First-principles data

Crystal, System, Theory, Remark, Silicon 2p core-electron binding energy relative to its average inside the Si with the defect absent [eV]
SiO₂/Si(110) stack, Si atom (bonded to 3 Si at 2.35 to 2.41 Å; 2.1 Å from the defect's centre; 8.7 Å into the Si from the interface) at a Si vacancy (charge -1; spin moment 1 μB; 8.6 Å into the Si from the interface) in a stack, r²SCAN ΔSCF on HSE06 geometries, atoms' shifts narrowly missed their lab check; one small model of the interface; the mean of any spin-split line; the frozen core made Si's shifts 12% too large in test molecules, -0.99